Zr (P63/mmc), cleavage on the (0001) plane, cut between atomic planes 2.58 Å apart / r2SCAN meta-GGA (remark: r2SCAN probably overstates the clean faces' magnetism) / largest magnetic moment on any atom after rigid separation by 1.4 Å: 0.10 μ_B / largest magnetic moment on any atom after rigid separation by 1.9 Å: 0.21 μ_B / largest magnetic moment on any atom after rigid separation by 2.6 Å: 0.29 μ_B / largest magnetic moment on any atom after rigid separation by 3.6 Å: 0.36 μ_B / maximum atomic moment m_max in the large-separation limit of rigid cleavage: 0.40 μ_B
Rh (Fm-3m), (111) cleavage through a layer of substitutional Cr on Rh sites, Cr coverage 4.0 atoms nm⁻² or 1 per 4 primitive 1×1 cells, no net cell charge, cleavage through a 2.19 Å interlayer gap / r2SCAN meta-GGA (remark: r2SCAN probably overstates the clean faces' magnetism) / largest magnetic moment on any atom after rigid separation by 0.25 Å: 2.78 μ_B / largest magnetic moment on any atom after rigid separation by 0.45 Å: 2.87 μ_B / largest magnetic moment on any atom after rigid separation by 0.65 Å: 2.93 μ_B / largest magnetic moment on any atom after rigid separation by 0.9 Å: 2.98 μ_B / largest magnetic moment on any atom after rigid separation by 1.4 Å: 3.04 μ_B / largest magnetic moment on any atom after rigid separation by 2.2 Å: 3.06 μ_B
NbSi2 (P6_222), freestanding 0.43 nm (10-11) film, 11 atomic planes, both surfaces truncated at the Si plane 0.67 Å above the next Si plane / PBEsol on rescaled r2SCAN geometries (remark: the relaxation wasn't fully converged; functionals differ widely on its moments) / max. site magnetic moment: 0.11 μ_B / minimum atomic magnetic moment m_min (negative when opposite to the largest moment): 0.00 μ_B / Σμ_i over all atoms in the 11-atom cell: 0.17 μ_B
BeSe (F-43m), brittle cleavage parallel to the (100) crystallographic plane, complementary Se- and Be-terminated surfaces, initial interplanar distance 1.29 Å at the cleavage plane / r2SCAN meta-GGA / largest magnetic moment on any atom after rigid separation by 1.9 Å: 0.15 μ_B / largest magnetic moment on any atom after rigid separation by 2.6 Å: 0.22 μ_B / largest magnetic moment on any atom after rigid separation by 3.6 Å: 0.24 μ_B
CoSi (P213), free-standing 1.35 nm diameter [110] nanowire, 84 atoms per repeat, as Co42Si42 / RPBE on rescaled r2SCAN geometries / max. site magnetic moment: 1.27 μ_B / minimum atomic magnetic moment m_min (negative when opposite to the largest moment): -0.44 μ_B / Σμ_i over all atoms in the 84-atom cell: 10.06 μ_B
OsAl (Pm-3m), free-standing 0.81 nm diameter [111] nanowire, 20 atoms per repeat, as Al10Os10 / PBEsol on rescaled r2SCAN geometries (remark: partly reconstructed from the ideal cut; functionals differ widely on its moments) / max. site magnetic moment: 0.19 μ_B / minimum atomic magnetic moment m_min (negative when opposite to the largest moment): -0.02 μ_B / Σμ_i over all atoms in the 20-atom cell: 0.30 μ_B
WC (P-6m2), free-standing 3.06 nm thick (11-20) film, 21 atomic layers / RPBE on rescaled r2SCAN geometries (remark: functionals differ widely on its moments) / max. site magnetic moment: 0.05 μ_B / minimum atomic magnetic moment m_min (negative when opposite to the largest moment): 0.00 μ_B / Σμ_i over all atoms in the 42-atom cell: 0.10 μ_B
HfN (Fm-3m), freestanding 0.48 nm (110) film, thickness of 3 atomic planes / r2SCAN meta-GGA (remark: magnetic here, unlike the bulk, perhaps spuriously) / max. site magnetic moment: 0.36 μ_B / minimum atomic magnetic moment m_min (negative when opposite to the largest moment): -0.01 μ_B / Σμ_i over all atoms in the 6-atom cell: 0.73 μ_B
TiN (Fm-3m), (100) cleavage through a layer of substitutional Ir on Ti sites, 1 Ir per 4 primitive 2D cells (2.79 nm⁻²), neutral cell, cleavage plane between layers 2.12 Å apart, both faces expose Ti and N / r2SCAN meta-GGA / largest magnetic moment on any atom after rigid separation by 0.65 Å: 0.44 μ_B / largest magnetic moment on any atom after rigid separation by 0.9 Å: 0.43 μ_B / maximum atomic moment m_max in the large-separation limit of rigid cleavage: 0.40 μ_B
IrSi (Pnma), freestanding 1.25 nm (101) film, 18-atomic-layer slab, Ir-terminated on both sides, unrelaxed spacing of 0.21 Å to the subsurface Si layer / PBEsol on rescaled r2SCAN geometries (remark: functionals differ widely on its moments) / max. site magnetic moment: 0.00 μ_B
Mo (Im-3m), (100) cleavage through a layer of substitutional S on Mo sites, S coverage 2.52 atoms nm⁻² or 1 per 4 primitive 1×1 cells, no net cell charge, cleavage through a 1.58 Å interlayer gap / r2SCAN meta-GGA (remark: r2SCAN probably overstates the clean faces' magnetism) / largest magnetic moment on any atom after rigid separation by 2.2 Å: 0.70 μ_B / maximum atomic moment m_max in the large-separation limit of rigid cleavage: 1.04 μ_B
Nb3Al (Pm-3n), freestanding 1.76 nm (100) film, 13 atomic layers thick, with two Al/Nb-terminated surfaces / r2SCAN meta-GGA (remark: magnetic here, unlike the bulk, perhaps spuriously; functionals differ widely on its moments) / max. site magnetic moment: 0.14 μ_B / minimum atomic magnetic moment m_min (negative when opposite to the largest moment): -0.14 μ_B / Σμ_i over all atoms in the 27-atom cell: 0.01 μ_B